compound, symmetry, case, method, remark, DOS near EF (about ±0.4 eV) [states/eV per atom]
orthorhombic WTiMo2Te8, "Pmm2, no. 25", -, r2SCAN+rVV10, -, 0.385
rocksalt zirconium(III) nitride, "Fm-3m, no. 225", "substitutional C on the N site, doped with 6.25% carbon", LDA, -, 0.321
hexagonal Sr2Ag5Zn5, "P6mm, no. 183", "substitutional Pd on the Ag site (6-fold site), doped with 6.67% palladium", PBE, doubtful, 0.423
Pt3NiAl4, R3, "neutral B interstitial, under -0.5% of biaxial strain in the (0001) plane ({111} on the underlying cubic axes), 32-atom cell", PBE, -, 0.195